DFT results

According to r2SCAN meta-GGA, AlB2-type yttrium diboride has a N(E) within ~0.4 eV of EF of 0.296 states/eV per atom, a directionally averaged bare plasma frequency of 5.212 eV, a Drude plasma frequency for light polarized in the basal plane of 5.402 eV, a c-axis Drude plasma frequency of 4.807 eV, a direction-averaged ρλ of 12.23 10⁻¹⁶ Ω m² and an ab-plane ρ × λ of 11.19 10⁻¹⁶ Ω m².

According to DFT (PBEsol), Ti5SiMo2Ru4 (I4/mmm) has a N(E) within ~0.4 eV of EF of 0.645 states/eV per atom, a GH of 96.20 GPa, a Hill Young's modulus EH of 252.5 GPa, a highest Gamma-point phonon wavenumber of the calculated cell of 373.8 1/cm, a mixing enthalpy with respect to P4/mmm Ti₃MoRu₂ and P4/mmm Si₃MoRu₂ of -35.46 meV per atom and an isotropic Poisson ratio (VRH) of 0.312.

At the MS1 level, TaW₃Se₇Te (P3m1) shows a N(E) within ~0.4 eV of EF of 0.256 states/eV per atom.

At the DFT (PBEsol) level, Ti₃RhMn₂ intermetallic (P4/mmm) shows a N(E) within ~0.4 eV of EF of 0.732 states/eV per atom, a spin polarization near the Fermi level of -14.11 %, a highest Gamma-point phonon wavenumber of the calculated cell of 337.8 1/cm and a largest on-site spin moment of 0.258 Bohr magnetons.